{"compound": "scandium thiophosphate", "space_group": "P1̄, #2", "system": "2D sheet, 1 layer", "method": "rVV10", "calculated bandgap [eV]": 1.81}
{"compound": "Mo₄NbW", "space_group": "Cmm2, #35", "system": "(010)-oriented surface, 8.9 Å film", "method": "HSE", "calculated bandgap [eV]": 0.00}
{"compound": "MoPt₂", "space_group": "Immm, #71", "method": "HSE", "calculated bandgap [eV]": 0.00}
{"compound": "Ti3Ir2NiIn2Al", "space_group": "Amm2", "system": "(010) surface, 6.3 Å film", "method": "HSE", "calculated bandgap [eV]": 0.00}
{"compound": "Ge₂S₈SiSn", "space_group": "P2, #3", "method": "MS1", "calculated bandgap [eV]": 2.94}
{"compound": "NH4At", "space_group": "P-43m", "system": "(110) surface, 15.4 Å film", "method": "GGA-PBEsol", "calculated bandgap [eV]": 2.33}
{"compound": "MnTi₂Zr", "space_group": "P4/mmm, #123", "system": "(110)-oriented surface, 4.2 Å film", "method": "HSEsol", "calculated bandgap [eV]": 0.00}
{"compound": "Nb₅Pd₂", "space_group": "I4/mmm, #139", "system": "(100)-oriented surface, 4.9 Å film", "method": "r2SCAN+SOC", "calculated bandgap [eV]": 0.00}
{"compound": "U4Ir4TlIn", "space_group": "P4/m", "method": "DFT-LDA", "calculated bandgap [eV]": 0.00}
{"compound": "orthorhombic CsMnO4", "space_group": "Pnma", "system": "(001) surface, 11.9 Å film", "method": "HISS+SOC", "calculated bandgap [eV]": 4.17}
{"compound": "TiTaPt2Cu4", "space_group": "Pmm2", "method": "GGA-PBEsol", "calculated bandgap [eV]": 0.00}
{"compound": "Br₆CsLiTe", "space_group": "P312, #149", "method": "r2SCAN-L", "calculated bandgap [eV]": 2.65}